DFT results

## an isolated pair of neutral S and Rh atoms, lowest electronic state found, relative to the separate atoms
scalar-relativistic ωB97M-V results
remark: not checked against measurements
interaction energy at a separation of 1.2 Å: 35.29 eV
interaction energy at a separation of 1.3 Å: 20.38 eV
interaction energy at a separation of 1.4 Å: 10.98 eV
interaction energy at a separation of 1.5 Å: 4.962 eV
interaction energy at a separation of 1.6 Å: 1.132 eV
interaction energy at a separation of 1.8 Å: -2.637 eV

## surface decomposition of SiBrCl2* to SiCl2* + Br* on the Si termination of TaSi2(10-12)
RPBE//rev-vdW-DF2 results
reaction barrier measured from the adsorbed reactant: 0.18 eV